formula, case, method, remark, energy of the vertical 0 → -1 charge transition level measured from the valence band edge of amorphous InGaZnO4 [eV], E_relax after vertical transition (0 → -1) [eV], energy of the vertical -1 → 0 charge transition level measured from the valence band edge of amorphous InGaZnO4 [eV], E_relax after vertical transition (-1 → 0) [eV], mass-weighted displacement ΔQ between charge states 0 and -1 [amu^½ Å]
"substitutional nitrogen (N_O) near the interface in an amorphous Al2O3-on-InGaZnO4 stack, both layers amorphous", "1.8 Å from interface 2 in a-InGaZnO4, coordinated by 2 In and 2 Zn", HSE, one site in one model; a metastable level; this method missed its lab check; includes rebonding, 3.23, 1.62, 0.34, 1.27, 6.7